Simulation summary

crystal	space group	method	result
PbCsCl2F	P4/mmm	r2SCAN	atomic volume 31.7 A^3/atom
CuK3I4	I-43m	HSE06	calculated minimum direct energy gap 3.99 eV
MgCa4Si2N6	C2/m	r2SCAN, of the electrons alone, at long wavelengths	RI 2.166; Δn 0.031
VMo2P	I-42m	r2SCAN	atomic volume 13.9 A^3/atom